DFT results

- NH2-terminated α-cristobalite SiO2(101) (4.9 NH2/nm²), reaction NH2* + BuSH → SBu* + NH3 (BuSH = butanethiol), slab cell with a surface area of 1.63 nm²: r²SCAN+rVV10 (remark: the slab has a lower form; the surface is metastable, as it has a lower form) H–N separation at the saddle point for the bond that forms 1.05 Å, Si–S separation at the saddle point for the bond that forms 3.01 Å, dTS(S–H) of the bond cleaved in the reaction 2.12 Å, dTS(Si–N) of the bond cleaved in the reaction 1.82 Å, lower bound on the imaginary frequency of the transition state 115 cm⁻¹, zero-point energy correction to the transition-state energy relative to the separated reactants 0.13 eV